Relaxed structures from a DFT study of these cases:
- a 2-atom Co cluster on α-cristobalite SiO2(101) with 4.9 single silanols per nm²
- a single Co adatom on α-cristobalite SiO2(101) with 4.9 single silanols per nm²
- a 3-atom Co cluster on α-cristobalite SiO2(101) with 4.9 single silanols per nm²
- a 4-atom Co cluster on α-cristobalite SiO2(101) with 4.9 single silanols per nm²
- a 5-atom Co cluster on α-cristobalite SiO2(101) with 4.9 single silanols per nm²
- a 6-atom Co cluster on α-cristobalite SiO2(101) with 4.9 single silanols per nm²

They can include metastable forms and reference structures, such as a clean host or a free molecule. Learned potentials proposed many of the starting structures, and made any amorphous part.

A slab (Co4H16O64Si32, net moment 8 μB), relaxed in r2SCAN+rVV10 with the first 40 atoms held:
116
Lattice="12.8567 0 0 -2.0524 12.6918 0 0 0 26.8" pbc="T T F"
H 7.08 2.814 2
H 3.353 5.987 2
H -0.375 9.16 2
H 8.755 12.333 2
H 1.73 0.184 2.474
H 10.859 3.357 2.474
H 7.132 6.53 2.474
H 3.405 9.703 2.474
O 5.86 1.102 3.332
O 2.133 4.275 3.332
O 11.262 7.448 3.332
O 7.535 10.621 3.332
Si 6.589 2.542 3.355
Si 2.862 5.715 3.355
Si -0.866 8.888 3.355
Si 8.264 12.061 3.355
Si 2.254 0.294 3.843
O 9.267 0.518 3.774
Si 11.383 3.467 3.843
O 5.539 3.691 3.774
Si 7.656 6.64 3.843
O 1.812 6.864 3.774
Si 3.929 9.813 3.843
O 10.941 10.037 3.774
O 0 2.816 3.898
O 9.129 5.989 3.898
O 5.402 9.162 3.898
O 1.675 12.335 3.898
Si 5.232 0.017 4.345
O 2.383 1.84 4.29
Si 1.505 3.19 4.345
O 11.512 5.013 4.29
Si 10.634 6.363 4.345
O 7.785 8.186 4.29
Si 6.907 9.536 4.345
O 4.058 11.359 4.29
O 7.806 2.578 4.414
O 4.078 5.75 4.414
O 0.351 8.923 4.414
O 9.48 12.096 4.414
Si 1.649 8.067 4.829
Si 10.78 11.241 4.842
Si 9.105 1.717 4.859
O 10.408 2.673 4.864
Si 5.377 4.894 4.857
O 6.682 5.846 4.863
O 2.951 9.022 4.865
O -0.771 12.191 4.865
O 5.236 0.622 5.841
O 1.507 3.841 5.828
O 10.661 6.985 5.836
O 6.965 10.146 5.843
O 1.415 7.426 6.278
O 10.584 10.657 6.332
O 8.929 1.141 6.362
O 5.189 4.34 6.363
O 0.199 2.059 7.21
O 9.278 5.245 7.236
Si 4.695 0.397 7.342
Si 0.905 3.511 7.287
Si 10.043 6.667 7.288
O 5.607 8.441 7.288
Si 6.36 9.865 7.313
O 1.924 11.647 7.454
O 3.656 1.571 7.714
O 9.017 7.852 7.69
O 5.341 11.06 7.68
O -0.183 4.611 7.757
O 3.501 6.916 7.833
Si 2.033 7.568 7.757
Si -1.675 10.823 7.823
Si 9.477 1.294 7.884
Si 5.726 4.512 7.885
O -0.202 10.181 7.913
O 10.963 0.682 8.032
O 7.186 3.845 8.034
O 2.192 9.131 8.128
Si 12.501 1.04 8.346
O 9.57 2.849 8.312
O 5.871 6.057 8.334
Si 4.958 7.396 8.346
O -1.55 12.365 8.267
O 5.933 0.473 8.375
O 2.091 3.552 8.382
Si 8.716 4.218 8.366
O 11.218 6.659 8.399
O 7.539 9.858 8.435
Si 1.316 10.457 8.358
O 1.039 6.747 8.705
Si 3.422 2.748 8.805
Si -0.291 5.865 8.781
Si 8.888 9.042 8.774
O 10.168 10.028 8.799
Si 5.127 12.222 8.791
O 8.496 0.465 8.867
O 4.7 3.728 8.859
O -0.19 1.724 9.812
O 8.807 4.923 9.828
O 4.93 8.139 9.785
O 1.385 10.873 9.962
O 4.7 11.557 10.211
H 0.651 1.578 10.261
O 3.077 2.141 10.273
H 9.652 4.92 10.289
O -0.458 5.316 10.337
O 8.952 8.473 10.308
H 2.277 11.034 10.309
H 4.178 7.962 10.393
H 5.068 10.695 10.435
H -0.002 4.491 10.549
H 8.471 7.674 10.549
Co 11.183 8.643 10.805
H 3.794 1.878 10.853
Co 0.509 9.31 11.058
Co -0.074 7.129 11.428
Co 2.065 7.868 11.992

A slab (Co4H16O64Si32, net moment 8 μB), relaxed in r2SCAN+rVV10 with the first 40 atoms held:
116
Lattice="12.8567 0 0 -2.0524 12.6918 0 0 0 26.8" pbc="T T F"
H 7.08 2.814 2
H 3.353 5.987 2
H -0.375 9.16 2
H 8.755 12.333 2
H 1.73 0.184 2.474
H 10.859 3.357 2.474
H 7.132 6.53 2.474
H 3.405 9.703 2.474
O 5.86 1.102 3.332
O 2.133 4.275 3.332
O 11.262 7.448 3.332
O 7.535 10.621 3.332
Si 6.589 2.542 3.355
Si 2.862 5.715 3.355
Si -0.866 8.888 3.355
Si 8.264 12.061 3.355
Si 2.254 0.294 3.843
O 9.267 0.518 3.774
Si 11.383 3.467 3.843
O 5.539 3.691 3.774
Si 7.656 6.64 3.843
O 1.812 6.864 3.774
Si 3.929 9.813 3.843
O 10.941 10.037 3.774
O 0 2.816 3.898
O 9.129 5.989 3.898
O 5.402 9.162 3.898
O 1.675 12.335 3.898
Si 5.232 0.017 4.345
O 2.383 1.84 4.29
Si 1.505 3.19 4.345
O 11.512 5.013 4.29
Si 10.634 6.363 4.345
O 7.785 8.186 4.29
Si 6.907 9.536 4.345
O 4.058 11.359 4.29
O 7.806 2.578 4.414
O 4.078 5.75 4.414
O 0.351 8.923 4.414
O 9.48 12.096 4.414
Si 1.651 8.064 4.847
Si 10.781 11.236 4.845
Si 9.101 1.718 4.853
O 10.408 2.669 4.865
Si 5.377 4.892 4.851
O 6.681 5.847 4.863
O 2.951 9.022 4.863
O -0.777 12.196 4.863
O 5.252 0.681 5.813
O 1.529 3.828 5.831
O 10.64 6.991 5.833
O 6.949 10.176 5.826
O 8.881 1.143 6.348
O 5.178 4.322 6.345
O 1.464 7.467 6.335
O 10.619 10.613 6.327
O 5.499 8.526 7.248
Si 4.625 0.486 7.281
O -0.029 2.327 7.309
Si 0.893 3.661 7.3
Si 10.034 6.787 7.313
Si 6.292 9.934 7.276
O 1.797 11.758 7.305
O 9.263 5.365 7.363
O 3.607 1.682 7.624
O -0.064 4.91 7.647
O 5.282 11.148 7.611
O 9.038 8.016 7.659
Si 2.01 7.712 7.84
Si -1.702 10.934 7.821
Si 9.396 1.335 7.871
Si 5.702 4.528 7.864
O 10.868 0.683 8.032
O 7.163 3.869 8.037
O 3.463 7.054 8.049
O -1.592 12.536 7.991
O 2.173 9.292 8.129
O -0.244 10.287 8.06
O 5.868 6.095 8.228
Si 12.391 1.124 8.28
O 9.547 2.895 8.257
Si 1.304 10.626 8.337
O 5.819 0.497 8.365
O 2.04 3.583 8.428
Si 8.684 4.261 8.406
O 11.224 6.849 8.403
Si 4.998 7.447 8.352
O 7.447 9.937 8.412
Si 5.039 12.278 8.748
Si 3.401 2.78 8.811
O 4.644 3.811 8.844
Si -0.295 6.029 8.791
Si 8.809 9.154 8.785
O 10.059 10.229 8.809
O 8.391 0.543 8.861
O 0.963 7.039 8.865
O 5.157 8.111 9.83
O -0.221 1.602 9.854
O 8.73 4.825 9.92
O 1.575 11.147 9.884
H -0.329 2.535 10.096
O 4.602 11.557 10.145
O -0.515 5.239 10.199
H 2.507 11.252 10.155
O 3.308 2.107 10.269
H 9.573 5.102 10.29
H 5.924 7.851 10.35
O 8.656 8.593 10.29
H 2.672 1.396 10.448
H 5.069 10.755 10.403
H 9.494 8.443 10.801
Co 10.707 10.509 10.839
Co 0.391 0.019 11.019
H -0.488 5.79 10.993
Co -0.019 11.08 11.171
Co -0.964 8.926 11.846

A slab (Co4H16O64Si32, net moment 8 μB), relaxed in r2SCAN+rVV10 with the first 40 atoms held:
116
Lattice="12.8567 0 0 -2.0524 12.6918 0 0 0 26.8" pbc="T T F"
H 7.08 2.814 2
H 3.353 5.987 2
H -0.375 9.16 2
H 8.755 12.333 2
H 1.73 0.184 2.474
H 10.859 3.357 2.474
H 7.132 6.53 2.474
H 3.405 9.703 2.474
O 5.86 1.102 3.332
O 2.133 4.275 3.332
O 11.262 7.448 3.332
O 7.535 10.621 3.332
Si 6.589 2.542 3.355
Si 2.862 5.715 3.355
Si -0.866 8.888 3.355
Si 8.264 12.061 3.355
Si 2.254 0.294 3.843
O 9.267 0.518 3.774
Si 11.383 3.467 3.843
O 5.539 3.691 3.774
Si 7.656 6.64 3.843
O 1.812 6.864 3.774
Si 3.929 9.813 3.843
O 10.941 10.037 3.774
O 0 2.816 3.898
O 9.129 5.989 3.898
O 5.402 9.162 3.898
O 1.675 12.335 3.898
Si 5.232 0.017 4.345
O 2.383 1.84 4.29
Si 1.505 3.19 4.345
O 11.512 5.013 4.29
Si 10.634 6.363 4.345
O 7.785 8.186 4.29
Si 6.907 9.536 4.345
O 4.058 11.359 4.29
O 7.806 2.578 4.414
O 4.078 5.75 4.414
O 0.351 8.923 4.414
O 9.48 12.096 4.414
Si 1.65 8.063 4.85
Si 10.78 11.238 4.84
Si 9.103 1.717 4.853
O 10.406 2.672 4.862
Si 5.378 4.892 4.852
O 6.679 5.85 4.862
O 2.95 9.023 4.864
O -0.774 12.191 4.866
O 5.239 0.683 5.813
O 1.541 3.83 5.824
O 10.638 7.001 5.831
O 6.937 10.18 5.824
O 8.903 1.125 6.342
O 5.199 4.32 6.349
O 1.458 7.485 6.345
O 10.602 10.625 6.329
Si 4.613 0.492 7.281
O 0.017 2.288 7.292
Si 0.887 3.65 7.285
Si 10.034 6.796 7.312
O 5.487 8.537 7.256
Si 6.275 9.947 7.272
O 1.803 11.746 7.304
O 9.247 5.387 7.35
O 3.588 1.679 7.634
O -0.079 4.903 7.595
O 5.268 11.161 7.612
O 9.053 8.043 7.659
Si -1.712 10.942 7.812
Si 9.432 1.333 7.862
Si 5.715 4.53 7.872
Si 1.987 7.693 7.862
O 10.901 0.687 8.041
O 7.18 3.894 8.077
O 3.453 7.061 8.059
O -0.265 10.274 8.068
O -1.579 12.515 8.074
O 9.565 2.902 8.208
O 5.856 6.102 8.231
O 2.136 9.274 8.188
Si 12.425 1.146 8.343
Si 1.284 10.621 8.328
O 5.812 0.514 8.359
O 2.049 3.636 8.407
Si 8.716 4.266 8.406
O 11.222 6.856 8.403
Si 4.988 7.453 8.359
O 7.442 9.959 8.396
Si 5.043 12.305 8.741
O 8.402 0.555 8.846
Si 3.383 2.802 8.801
O 4.66 3.792 8.841
Si -0.325 5.985 8.775
Si 8.79 9.169 8.782
O 10.047 10.255 8.835
O 0.953 6.975 8.868
O -0.167 1.72 9.831
O 5.154 8.116 9.836
O 8.845 4.82 9.918
O 1.502 11.212 9.87
H 2.417 11.423 10.133
O 4.594 11.603 10.145
O -0.678 5.254 10.179
O 3.249 2.137 10.263
H 9.73 4.949 10.277
O 8.604 8.607 10.283
H -0.187 4.465 10.427
H 5.92 7.85 10.353
H 5.05 10.802 10.421
H -0.071 1.021 10.533
H 2.421 1.703 10.504
Co 10.603 10.738 10.739
H 9.403 8.569 10.849
Co 0.029 11.238 11.203
Co -1.08 9.587 12.191
Co -1.638 12.191 12.292

A slab (Co4H16O64Si32, net moment 8 μB), relaxed in r2SCAN+rVV10 with the first 40 atoms held:
116
Lattice="12.8567 0 0 -2.0524 12.6918 0 0 0 26.8" pbc="T T F"
H 7.08 2.814 2
H 3.353 5.987 2
H -0.375 9.16 2
H 8.755 12.333 2
H 1.73 0.184 2.474
H 10.859 3.357 2.474
H 7.132 6.53 2.474
H 3.405 9.703 2.474
O 5.86 1.102 3.332
O 2.133 4.275 3.332
O 11.262 7.448 3.332
O 7.535 10.621 3.332
Si 6.589 2.542 3.355
Si 2.862 5.715 3.355
Si -0.866 8.888 3.355
Si 8.264 12.061 3.355
Si 2.254 0.294 3.843
O 9.267 0.518 3.774
Si 11.383 3.467 3.843
O 5.539 3.691 3.774
Si 7.656 6.64 3.843
O 1.812 6.864 3.774
Si 3.929 9.813 3.843
O 10.941 10.037 3.774
O 0 2.816 3.898
O 9.129 5.989 3.898
O 5.402 9.162 3.898
O 1.675 12.335 3.898
Si 5.232 0.017 4.345
O 2.383 1.84 4.29
Si 1.505 3.19 4.345
O 11.512 5.013 4.29
Si 10.634 6.363 4.345
O 7.785 8.186 4.29
Si 6.907 9.536 4.345
O 4.058 11.359 4.29
O 7.806 2.578 4.414
O 4.078 5.75 4.414
O 0.351 8.923 4.414
O 9.48 12.096 4.414
Si 5.378 4.894 4.837
Si 9.102 1.718 4.85
O 10.408 2.672 4.866
O 6.682 5.846 4.866
Si 1.65 8.064 4.856
O 2.952 9.02 4.862
Si 10.781 11.237 4.854
O -0.776 12.198 4.864
O 5.235 0.665 5.828
O 1.533 3.808 5.837
O 10.653 7.029 5.813
O 6.945 10.162 5.83
O 8.882 1.145 6.344
O 5.185 4.274 6.313
O 1.46 7.48 6.351
O 10.609 10.663 6.353
Si 4.64 0.378 7.298
O 0.112 2.16 7.307
Si 0.898 3.571 7.297
O 9.337 5.33 7.277
Si 10.046 6.791 7.284
O 5.467 8.57 7.309
Si 6.311 9.945 7.296
O 1.841 11.639 7.271
O 5.327 11.182 7.617
O 3.588 1.548 7.715
O -0.106 4.777 7.654
O 8.992 7.946 7.661
Si 5.768 4.543 7.794
Si 9.428 1.311 7.857
Si 2.007 7.651 7.872
Si -1.734 10.846 7.88
O 10.889 0.642 7.994
O 7.227 3.876 7.958
O 3.474 7.001 8.03
O 5.903 6.106 8.105
O -0.255 10.237 8.079
O 9.607 2.878 8.238
Si 8.752 4.236 8.304
O 2.128 9.212 8.268
O -1.629 12.41 8.286
O 5.82 0.449 8.395
Si 12.404 1.069 8.356
O 2.084 3.57 8.406
O 11.246 6.831 8.362
Si 5.003 7.43 8.363
O 7.484 9.943 8.406
Si 1.289 10.586 8.384
Si 3.439 2.775 8.741
O 4.712 3.787 8.776
Si -0.331 5.937 8.768
Si 8.803 9.09 8.811
O 10.091 10.068 8.841
Si 5.079 12.278 8.784
O 8.41 0.576 8.869
O 0.982 6.871 8.854
O 12.538 1.781 9.817
O 8.861 4.886 9.826
O 5.257 8 9.853
O 1.453 11.251 9.858
H 9.749 5.078 10.171
O -0.765 5.269 10.187
H 2.343 11.244 10.234
O 4.714 11.557 10.191
O 3.488 2.366 10.327
O 8.668 8.454 10.285
H 5.193 10.761 10.441
H -0.265 4.512 10.506
H 5.363 7.293 10.549
H 7.862 7.978 10.52
H 12.257 1.282 10.588
H 3.284 1.489 10.661
Co 5.094 3.674 10.979
Co 7.316 4.754 11.09
Co 5.521 5.495 12.154
Co 6.679 3.06 12.346

A slab (Co4H16O64Si32, net moment 8 μB), relaxed in r2SCAN+rVV10 with the first 40 atoms held:
116
Lattice="12.8567 0 0 -2.0524 12.6918 0 0 0 26.8" pbc="T T F"
H 7.08 2.814 2
H 3.353 5.987 2
H -0.375 9.16 2
H 8.755 12.333 2
H 1.73 0.184 2.474
H 10.859 3.357 2.474
H 7.132 6.53 2.474
H 3.405 9.703 2.474
O 5.86 1.102 3.332
O 2.133 4.275 3.332
O 11.262 7.448 3.332
O 7.535 10.621 3.332
Si 6.589 2.542 3.355
Si 2.862 5.715 3.355
Si -0.866 8.888 3.355
Si 8.264 12.061 3.355
Si 2.254 0.294 3.843
O 9.267 0.518 3.774
Si 11.383 3.467 3.843
O 5.539 3.691 3.774
Si 7.656 6.64 3.843
O 1.812 6.864 3.774
Si 3.929 9.813 3.843
O 10.941 10.037 3.774
O 0 2.816 3.898
O 9.129 5.989 3.898
O 5.402 9.162 3.898
O 1.675 12.335 3.898
Si 5.232 0.017 4.345
O 2.383 1.84 4.29
Si 1.505 3.19 4.345
O 11.512 5.013 4.29
Si 10.634 6.363 4.345
O 7.785 8.186 4.29
Si 6.907 9.536 4.345
O 4.058 11.359 4.29
O 7.806 2.578 4.414
O 4.078 5.75 4.414
O 0.351 8.923 4.414
O 9.48 12.096 4.414
Si 1.64 8.065 4.842
Si 9.104 1.717 4.863
O 10.408 2.673 4.863
Si 5.377 4.894 4.858
O 6.681 5.849 4.865
O 2.956 9.005 4.87
Si 10.785 11.24 4.85
O -0.774 12.198 4.863
O 5.27 0.658 5.821
O 1.547 3.829 5.823
O 10.664 7.001 5.826
O 6.927 10.142 5.84
O 1.319 7.492 6.315
O 8.917 1.158 6.368
O 5.189 4.365 6.376
O 10.643 10.659 6.353
O 0.121 2.109 7.201
O 9.29 5.264 7.231
O 1.889 11.589 7.232
Si 4.662 0.352 7.281
Si 0.896 3.529 7.262
Si 10.051 6.691 7.279
O 5.541 8.463 7.32
Si 6.312 9.896 7.309
O 3.588 1.509 7.64
O -0.139 4.711 7.628
O 9.007 7.862 7.678
O 5.291 11.074 7.683
O 3.388 6.936 7.769
Si 1.919 7.609 7.804
Si 9.405 1.313 7.912
Si 5.664 4.501 7.921
Si -1.688 10.863 7.874
O 10.898 0.722 8.094
O 7.16 3.944 8.11
O -0.215 10.258 8.121
O 9.506 2.873 8.339
Si 4.838 7.388 8.295
O 2.128 9.148 8.257
O -1.617 12.419 8.28
O 5.828 0.404 8.385
Si 12.44 1.097 8.355
O 2.061 3.532 8.383
Si 8.71 4.272 8.385
O 5.716 6.049 8.425
O 11.224 6.732 8.388
O 7.527 9.889 8.383
Si 1.349 10.568 8.377
Si 8.863 9.068 8.734
Si 3.367 2.656 8.761
O 4.65 3.64 8.835
Si -0.338 5.841 8.769
O 0.956 6.813 8.829
O 10.128 10.051 8.812
O 8.399 0.498 8.867
Si 5.054 12.196 8.86
O -0.208 1.812 9.806
O 8.896 5.027 9.821
O 4.666 8.073 9.791
H 4.409 9.012 9.777
O 1.611 11.222 9.84
H 2.535 11.258 10.141
H 0.677 1.727 10.186
O 3 1.983 10.195
H 9.767 4.948 10.231
O -0.69 5.144 10.194
O 8.718 8.402 10.25
O 4.688 11.489 10.235
H -0.357 4.253 10.345
H 8.623 7.439 10.29
H 3.449 1.168 10.438
Co 5.759 10.716 11.546
Co 7.588 9.359 11.608
Co 5.591 8.227 11.652
H 7.209 10.737 12.539
Co 6.182 9.447 13.398

A slab (Co4H16O64Si32, net moment 8 μB), relaxed in PBEsol with the first 40 atoms held:
116
Lattice="12.8567 0 0 -2.0524 12.6918 0 0 0 26.8" pbc="T T F"
H 7.08 2.814 2
H 3.353 5.987 2
H -0.375 9.16 2
H 8.755 12.333 2
H 1.73 0.184 2.474
H 10.859 3.357 2.474
H 7.132 6.53 2.474
H 3.405 9.703 2.474
O 5.86 1.102 3.332
O 2.133 4.275 3.332
O 11.262 7.448 3.332
O 7.535 10.621 3.332
Si 6.589 2.542 3.355
Si 2.862 5.715 3.355
Si -0.866 8.888 3.355
Si 8.264 12.061 3.355
Si 2.254 0.294 3.843
O 9.267 0.518 3.774
Si 11.383 3.467 3.843
O 5.539 3.691 3.774
Si 7.656 6.64 3.843
O 1.812 6.864 3.774
Si 3.929 9.813 3.843
O 10.941 10.037 3.774
O 0 2.816 3.898
O 9.129 5.989 3.898
O 5.402 9.162 3.898
O 1.675 12.335 3.898
Si 5.232 0.017 4.345
O 2.383 1.84 4.29
Si 1.505 3.19 4.345
O 11.512 5.013 4.29
Si 10.634 6.363 4.345
O 7.785 8.186 4.29
Si 6.907 9.536 4.345
O 4.058 11.359 4.29
O 7.806 2.578 4.414
O 4.078 5.75 4.414
O 0.351 8.923 4.414
O 9.48 12.096 4.414
Si 1.649 8.065 4.84
Si 9.11 1.716 4.875
O 10.414 2.677 4.88
Si 5.38 4.894 4.874
O 6.688 5.847 4.879
O 2.957 9.022 4.884
Si 10.784 11.241 4.852
O -0.763 12.193 4.882
O 1.502 3.859 5.827
O 10.664 6.991 5.839
O 5.223 0.59 5.865
O 6.978 10.122 5.864
O 1.386 7.427 6.295
O 8.953 1.153 6.395
O 5.197 4.36 6.399
O 10.581 10.669 6.352
O 0.194 2.067 7.208
Si 0.894 3.528 7.291
O 9.267 5.266 7.268
Si 10.054 6.684 7.303
O 5.611 8.435 7.348
Si 6.384 9.855 7.349
Si 4.697 0.377 7.381
O 1.919 11.63 7.55
O 3.652 1.559 7.743
O 9.042 7.888 7.705
O 5.366 11.069 7.691
O -0.209 4.611 7.778
O 3.503 6.898 7.815
Si 2.026 7.544 7.775
Si 9.485 1.316 7.933
Si 5.716 4.528 7.939
Si -1.685 10.855 7.851
O -0.228 10.161 7.961
O 10.976 0.71 8.13
O 7.183 3.866 8.113
O 2.18 9.107 8.181
O -1.513 12.4 8.291
O 5.944 0.478 8.411
Si 12.529 1.075 8.391
O 9.572 2.875 8.371
O 2.092 3.579 8.382
Si 8.719 4.252 8.425
O 5.851 6.066 8.437
O 11.236 6.688 8.412
Si 4.927 7.406 8.405
Si 1.289 10.426 8.429
O 7.537 9.846 8.506
O 1.078 6.681 8.743
Si 3.405 2.748 8.824
Si -0.3 5.859 8.831
Si 8.919 9.055 8.826
Si 5.142 12.214 8.823
O 8.502 0.479 8.92
O 4.695 3.718 8.911
O 10.138 10.116 8.85
O 4.811 8.156 9.846
O -0.095 1.779 9.85
O 8.846 4.97 9.89
O 1.328 10.809 10.057
H 0.817 1.709 10.2
O 4.717 11.517 10.24
O 2.982 2.154 10.291
H 9.727 4.963 10.306
O -0.544 5.224 10.361
H 4.005 7.964 10.404
O 9.029 8.436 10.352
H 5.036 10.606 10.382
H 2.234 10.945 10.409
H -0.167 4.338 10.54
H 8.624 7.563 10.51
H 3.669 1.782 10.864
Co 11.275 8.518 10.96
Co 0.483 9.232 11.098
Co -0.121 6.978 11.375
Co 1.852 7.752 11.856

A slab (Co4H16O64Si32, net moment 8 μB), relaxed in rev-vdW-DF2 with the first 40 atoms held:
116
Lattice="12.8567 0 0 -2.0524 12.6918 0 0 0 26.8" pbc="T T F"
H 7.08 2.814 2
H 3.353 5.987 2
H -0.375 9.16 2
H 8.755 12.333 2
H 1.73 0.184 2.474
H 10.859 3.357 2.474
H 7.132 6.53 2.474
H 3.405 9.703 2.474
O 5.86 1.102 3.332
O 2.133 4.275 3.332
O 11.262 7.448 3.332
O 7.535 10.621 3.332
Si 6.589 2.542 3.355
Si 2.862 5.715 3.355
Si -0.866 8.888 3.355
Si 8.264 12.061 3.355
Si 2.254 0.294 3.843
O 9.267 0.518 3.774
Si 11.383 3.467 3.843
O 5.539 3.691 3.774
Si 7.656 6.64 3.843
O 1.812 6.864 3.774
Si 3.929 9.813 3.843
O 10.941 10.037 3.774
O 0 2.816 3.898
O 9.129 5.989 3.898
O 5.402 9.162 3.898
O 1.675 12.335 3.898
Si 5.232 0.017 4.345
O 2.383 1.84 4.29
Si 1.505 3.19 4.345
O 11.512 5.013 4.29
Si 10.634 6.363 4.345
O 7.785 8.186 4.29
Si 6.907 9.536 4.345
O 4.058 11.359 4.29
O 7.806 2.578 4.414
O 4.078 5.75 4.414
O 0.351 8.923 4.414
O 9.48 12.096 4.414
Si 1.649 8.062 4.849
Si 9.107 1.714 4.878
O 10.416 2.675 4.891
Si 5.378 4.89 4.876
O 6.69 5.848 4.89
O 2.959 9.021 4.893
Si 10.783 11.237 4.86
O -0.762 12.194 4.891
O 1.512 3.852 5.836
O 10.654 7.001 5.842
O 5.231 0.617 5.858
O 6.97 10.146 5.858
O 1.391 7.414 6.306
O 8.923 1.129 6.388
O 5.183 4.325 6.39
O 10.581 10.645 6.355
O 0.191 2.057 7.222
Si 0.898 3.519 7.3
O 9.292 5.252 7.279
Si 10.047 6.693 7.313
O 5.602 8.428 7.312
Si 6.357 9.864 7.336
Si 4.676 0.387 7.364
O 1.903 11.626 7.485
O 3.62 1.563 7.73
O 9.007 7.875 7.726
O 5.317 11.063 7.689
O -0.211 4.616 7.763
O 3.507 6.873 7.843
Si 2.033 7.54 7.789
Si 9.486 1.279 7.918
Si 5.736 4.492 7.919
Si -1.681 10.818 7.859
O -0.22 10.118 7.973
O 10.972 0.639 8.068
O 7.203 3.813 8.064
O 2.206 9.108 8.182
O -1.496 12.371 8.288
O 5.91 0.479 8.419
Si 12.515 1.033 8.378
O 9.611 2.841 8.351
O 2.083 3.578 8.412
Si 8.735 4.211 8.412
O 5.894 6.042 8.384
O 11.24 6.714 8.417
Si 4.959 7.379 8.381
Si 1.304 10.431 8.406
O 7.511 9.866 8.494
Si 3.406 2.742 8.838
Si -0.304 5.86 8.817
O 1.06 6.713 8.772
Si 8.88 9.056 8.841
Si 5.112 12.214 8.825
O 8.491 0.461 8.916
O 4.708 3.705 8.908
O 10.128 10.087 8.852
O 4.899 8.123 9.834
O -0.178 1.727 9.855
O 8.818 4.907 9.892
O 1.36 10.849 10.025
H 0.683 1.59 10.293
O 3.035 2.129 10.313
H 9.678 4.901 10.347
O 4.677 11.532 10.25
O -0.543 5.264 10.362
H 4.133 7.921 10.429
O 8.935 8.464 10.378
H 2.263 11.032 10.363
H 5.064 10.664 10.464
H -0.149 4.391 10.558
H 8.465 7.633 10.574
H 3.754 1.834 10.89
Co 11.282 8.587 11.127
Co 0.516 9.286 11.208
Co -0.099 7.031 11.515
Co 1.906 7.784 11.968

A slab (Co4H16O64Si32, net moment 8 μB), relaxed in PBEsol with the first 40 atoms held:
116
Lattice="12.8567 0 0 -2.0524 12.6918 0 0 0 26.8" pbc="T T F"
H 7.08 2.814 2
H 3.353 5.987 2
H -0.375 9.16 2
H 8.755 12.333 2
H 1.73 0.184 2.474
H 10.859 3.357 2.474
H 7.132 6.53 2.474
H 3.405 9.703 2.474
O 5.86 1.102 3.332
O 2.133 4.275 3.332
O 11.262 7.448 3.332
O 7.535 10.621 3.332
Si 6.589 2.542 3.355
Si 2.862 5.715 3.355
Si -0.866 8.888 3.355
Si 8.264 12.061 3.355
Si 2.254 0.294 3.843
O 9.267 0.518 3.774
Si 11.383 3.467 3.843
O 5.539 3.691 3.774
Si 7.656 6.64 3.843
O 1.812 6.864 3.774
Si 3.929 9.813 3.843
O 10.941 10.037 3.774
O 0 2.816 3.898
O 9.129 5.989 3.898
O 5.402 9.162 3.898
O 1.675 12.335 3.898
Si 5.232 0.017 4.345
O 2.383 1.84 4.29
Si 1.505 3.19 4.345
O 11.512 5.013 4.29
Si 10.634 6.363 4.345
O 7.785 8.186 4.29
Si 6.907 9.536 4.345
O 4.058 11.359 4.29
O 7.806 2.578 4.414
O 4.078 5.75 4.414
O 0.351 8.923 4.414
O 9.48 12.096 4.414
Si 9.103 1.715 4.867
O 10.411 2.672 4.88
Si 5.383 4.892 4.868
O 6.686 5.853 4.879
Si 1.652 8.061 4.863
O 2.956 9.023 4.881
Si 10.784 11.238 4.852
O -0.767 12.194 4.882
O 5.233 0.682 5.822
O 1.558 3.825 5.834
O 10.626 6.992 5.846
O 6.954 10.171 5.838
O 8.88 1.124 6.362
O 5.212 4.342 6.384
O 1.448 7.486 6.368
O 10.619 10.63 6.353
Si 4.614 0.498 7.301
O -0.037 2.32 7.29
Si 0.884 3.654 7.294
Si 10.038 6.806 7.346
O 5.484 8.527 7.27
Si 6.286 9.936 7.291
O 1.802 11.748 7.344
O 9.235 5.399 7.415
O -0.065 4.933 7.582
O 5.265 11.153 7.613
O 3.583 1.686 7.656
O 9.077 8.075 7.701
Si -1.704 10.99 7.841
Si 9.412 1.323 7.892
Si 5.706 4.55 7.926
Si 1.977 7.694 7.892
O 10.885 0.667 8.057
O 3.445 7.053 8.095
O -0.27 10.294 8.145
O -1.555 12.571 8.076
O 9.551 2.894 8.25
O 7.168 3.904 8.167
O 2.135 9.277 8.227
O 5.857 6.122 8.318
O 5.825 0.54 8.376
Si 12.401 1.176 8.361
O 2.022 3.62 8.447
O 11.236 6.877 8.434
Si 4.975 7.473 8.405
O 7.432 9.95 8.446
Si 1.29 10.634 8.391
Si 8.715 4.27 8.482
Si 3.372 2.796 8.845
Si -0.321 5.978 8.799
Si 8.811 9.196 8.84
Si 5.029 12.285 8.757
O 8.399 0.53 8.898
O 4.633 3.816 8.888
O 0.955 6.979 8.926
O 10.029 10.345 8.876
O -0.217 1.754 9.858
O 5.119 8.184 9.875
O 1.567 11.203 9.938
O 8.886 4.799 10.005
O 4.523 11.541 10.138
O -0.697 5.212 10.189
H 2.517 11.383 10.17
O 3.267 2.136 10.316
H 9.799 4.969 10.307
H 4.904 10.66 10.317
H -0.264 4.357 10.368
H 5.886 7.912 10.409
O 8.696 8.639 10.353
H -0.045 1.014 10.538
H 2.498 1.575 10.549
Co 10.559 10.923 10.749
H 9.482 8.844 10.944
Co 0.073 11.276 11.22
Co -1.192 9.843 12.193
Co -1.507 12.342 12.152
